DFT results

At the HSE06 level, an Al substitutional on Pt ($\mathrm{Al_{Pt}}$) in Sr$_3$CoPtO$_6$ [R-3c, rhombohedral] (1 in 4) shows a calculated gap between filled and empty levels of 0.572 eV, a net spin moment of the cell of 13 μB and a largest spin moment on one atom of 2.838 μB.

At the PBEsol level, an In substitutional on Cd ($\mathrm{In_{Cd}}$) (next to 2 S, 1 Se and 1 Te) in Cd$_6$S$_4$SeTe [P1, triclinic] (1 in 12) shows a calculated gap between filled and empty levels of 0.000 eV.

According to PBEsol, a Sb substitutional on Mg ($\mathrm{Sb_{Mg}}$) (site 2 of 2) in Mg$_2$ZnS$_3$ [Cc, monoclinic] (1 in 12) has a calculated gap between filled and empty levels of 0.268 eV.

According to r2SCAN, a Pb substitutional on Ga ($\mathrm{Pb_{Ga}}$) (site 2 of 2) in Ga$_3$AlSb$_4$ [Amm2, orthorhombic] (16.7% Pb) has a calculated gap between filled and empty levels of 0.000 eV.

At the PBEsol level, a S substitutional on As ($\mathrm{S_{As}}$) (next to 3 As and 1 Fe) in FeAs$_4$ [C2/m, monoclinic] (1 in 24) shows a calculated gap between filled and empty levels of 0.000 eV.

According to r2SCAN, a Bi substitutional on Se ($\mathrm{Bi_{Se}}$) (next to 3 Cd and 1 Ga) in AgCd$_2$GaS$_2$Se$_2$ [Cm, monoclinic] (1 in 8) (remark: doubtful: the moment doesn't fit the electron count, so bands are partly filled on this k-mesh) has a calculated gap between filled and empty levels of 0.000 eV.

According to DD-r2SCANH, a neutral vacancy on the In sublattice ($\mathrm{V_{In}}$) (site 2 of 3) in In$_3$AlN$_4$ [Pmn2$_1$, orthorhombic] (32-atom cell) (remark: doubtful: the moment doesn't fit the electron count, so bands are partly filled on this k-mesh) has a calculated gap between filled and empty levels of 0.000 eV, a net spin moment of the cell of 2 μB and a largest spin moment on one atom of 0.585 μB.

According to HSE06+D3(BJ), a Fe substitutional on Ga ($\mathrm{Fe_{Ga}}$) in beta-GaSe [P6$_3$/mmc, hexagonal] (1 in 16) has a calculated gap between filled and empty levels of 0.634 eV, a net spin moment of the cell of 5 μB and a largest spin moment on one atom of 3.735 μB.

According to HISS, the neutral Li self-interstitial ($\mathrm{Li_{i}}$) in Li$_4$NpO$_5$ [I4/m, tetragonal] (30-atom cell) has a calculated gap between filled and empty levels of 2.621 eV, a net spin moment of the cell of 4 μB and a largest spin moment on one atom of 1.727 μB.

According to DD-r2SCANH, the neutral Bi self-interstitial ($\mathrm{Bi_{i}}$) in Na$_2$LaBiTe$_4$ [P2/m, monoclinic] (32-atom cell) has a calculated gap between filled and empty levels of 0.767 eV, a net spin moment of the cell of 1 μB and a largest spin moment on one atom of 0.239 μB.

At the HSE06 level, Sc$_{11}$Ti$_2$Cu$_{13}$O$_{26}$ [P-1, triclinic] (close pair) shows a calculated gap between filled and empty levels of 2.307 eV, a net spin moment of the cell of 2 μB and a largest spin moment on one atom of 0.770 μB.

At the evGW@r2SCAN level, the neutral Cr self-interstitial ($\mathrm{Cr_{i}}$) in RbScCr$_2$O$_8$ [C2/m, monoclinic] (36-atom cell) shows a calculated gap between filled and empty levels of 2.688 eV.